* ordered MgSe<sub>0.5</sub>S<sub>0.5</sub> [I-42d]: DFT (r2SCAN) Mg-projected mean phonon frequency 254 cm^-1, Se-projected mean phonon frequency 137 cm^-1, S-projected mean phonon frequency 235 cm^-1
* IrSiS [P2<sub>1</sub>/c]: DFT (r2SCAN) Ir-projected mean phonon frequency 156 cm^-1, Si-projected mean phonon frequency 381 cm^-1, S-projected mean phonon frequency 314 cm^-1
* scheelite samarium vanadate: DFT (r2SCAN) Sm-projected mean phonon frequency 134 cm^-1, V-projected mean phonon frequency 410 cm^-1, O-projected mean phonon frequency 436 cm^-1
* AuGaO<sub>2</sub> [P6<sub>3</sub>/mmc]: DFT (r2SCAN) Au-projected mean phonon frequency 105 cm^-1, Ga-projected mean phonon frequency 232 cm^-1, O-projected mean phonon frequency 475 cm^-1
* TaRu3 [Pm-3m]: DFT (r2SCAN) Ta-projected mean phonon frequency 113 cm^-1, Ru-projected mean phonon frequency 161 cm^-1
* Tl<sub>2</sub>CdGeTe<sub>4</sub> [I-42m]: r2SCAN+rVV10 Tl-projected mean phonon frequency 38 cm^-1, Cd-projected mean phonon frequency 90 cm^-1, Ge-projected mean phonon frequency 175 cm^-1, Te-projected mean phonon frequency 91 cm^-1
* HgIn<sub>4</sub>Te<sub>3</sub> [P2/c]: r2SCAN+rVV10 Hg-projected mean phonon frequency 57 cm^-1, In-projected mean phonon frequency 75 cm^-1, Te-projected mean phonon frequency 83 cm^-1
* YVO3 [P63cm]: r2SCAN+U Y-projected mean phonon frequency 198 cm^-1, V-projected mean phonon frequency 265 cm^-1, O-projected mean phonon frequency 412 cm^-1
* C<sub>12</sub>H<sub>24</sub>CaCl<sub>2</sub>N<sub>6</sub>O<sub>7</sub> [C2]: r2SCAN+rVV10 Ca-projected mean phonon frequency 216 cm^-1, C-projected mean phonon frequency 894 cm^-1, O-projected mean phonon frequency 422 cm^-1, N-projected mean phonon frequency 736 cm^-1, H-projected mean phonon frequency 1690 cm^-1, Cl-projected mean phonon frequency 122 cm^-1
* Ba<sub>2</sub>GeSb<sub>4</sub>S<sub>10</sub> [P4<sub>2</sub>/mbc]: r2SCAN+rVV10 Ba-projected mean phonon frequency 75 cm^-1, Ge-projected mean phonon frequency 208 cm^-1, Sb-projected mean phonon frequency 113 cm^-1, S-projected mean phonon frequency 218 cm^-1
* SrZnOS (strontium zinc oxysulfide) [P6<sub>3</sub>mc]: DFT (r2SCAN) Sr-projected mean phonon frequency 136 cm^-1, Zn-projected mean phonon frequency 152 cm^-1, O-projected mean phonon frequency 396 cm^-1, S-projected mean phonon frequency 230 cm^-1
* B2 ScRu [Pm-3m]: DFT (r2SCAN) Sc-projected mean phonon frequency 212 cm^-1, Ru-projected mean phonon frequency 138 cm^-1
* Ba2HOAt [C2/m]: r2SCAN+rVV10 Ba-projected mean phonon frequency 94 cm^-1, O-projected mean phonon frequency 285 cm^-1, H-projected mean phonon frequency 805 cm^-1, At-projected mean phonon frequency 48 cm^-1
* In<sub>6</sub>WO<sub>12</sub> [R-3]: DFT (r2SCAN) In-projected mean phonon frequency 166 cm^-1, W-projected mean phonon frequency 182 cm^-1, O-projected mean phonon frequency 432 cm^-1
* CuAlCr<sub>4</sub>Te<sub>8</sub> [F-43m]: r2SCAN+rVV10 average phonon frequency ⟨ω⟩ 154 cm^-1, equivalent Debye temperature for the first phonon frequency moment 295 K, largest phonon band gap 44 cm^-1, ZPE 28.6 meV/atom, constant-volume specific heat capacity at 298 K 0.250 J/g·K
* Cd<sub>2</sub>P<sub>3</sub>Cl [C2/c]: DFT (r2SCAN) Cd-projected mean phonon frequency 93 cm^-1, P-projected mean phonon frequency 313 cm^-1, Cl-projected mean phonon frequency 124 cm^-1